First-principles data

aluminum phosphite(10-11) surface [P63/m, no. 176], H-terminated, with O and AlPO beneath, from the bulk band edges / r2SCAN meta-GGA / ionisation energy 7.94 eV
cadmium beryllium telluride CdBe4Te5 [I-4m2, no. 119], (100) slab, CdBe4Te5-terminated, with CdBe4Te5 beneath, from the bulk band edges / HSE06 hybrid DFT / ionisation energy 5.46 eV
alpha-NaFeO2 [R-3m], (10-11) surface, ending in half a plane of Na over O, from the bulk band edges / HSE06 hybrid DFT / ionisation energy 5.00 eV
SCBO(101) surface [I-42m, no. 121], CuO2-terminated, with O beneath, from the bulk band edges / r2SCAN meta-GGA / ionisation energy 5.19 eV
melilite-type Pr2Be2GeO7(100) surface, O-terminated, with Pr beneath, from the bulk band edges / r2SCAN meta-GGA (remark: 4f levels left out) / ionisation energy 5.79 eV
bismuth(III) carbonate(111) surface [I213, no. 199], terminated by 3 O, with 3 O and BiC3O3 beneath, from the bulk band edges / r2SCAN meta-GGA / ionisation energy 7.54 eV
cubic yttrium oxyfluoride(110) surface [F-43m, no. 216], YOF-terminated, with YOF beneath, from the bulk band edges / r2SCAN meta-GGA / ionisation energy 5.85 eV
copper mercury oxide Cu2HgO4 [I41/amd, no. 141], (105) slab, O-terminated, with HgO (out of HgO3), 2 Cu (out of 3 Cu) and HgO3 beneath, from the bulk band edges / HSE06 hybrid DFT / ionisation energy 7.45 eV
Na2SrMg(PO4)2(110) surface [C2/c, no. 15], terminated by O (out of NaPO2), with O, NaPO, NaPO (out of NaPO2) and O beneath, from the bulk band edges / HSE06 hybrid DFT / ionisation energy 8.04 eV
C13H9MnNO5(110) surface [Imma, no. 74], terminated by 3 H (out of C2H3), with O, 2 C (out of 3 C), CONH, H, 3 C, C2H2 (out of C2H3) and C beneath, from the bulk band edges / r²SCAN+rVV10 / ionisation energy 4.73 eV
NaGe3P3(010) surface [Pmc21, no. 26], NaP-terminated, with Ge beneath, from the bulk band edges / r2SCAN meta-GGA / ionisation energy 4.65 eV
intermetallic Zr2Ni2GaBi(101) surface [I-42d, no. 122], terminated by half a layer of Ni, with ZrBi, Ni and ZrGa beneath, from the bulk band edges / r2SCAN meta-GGA / ionisation energy 4.30 eV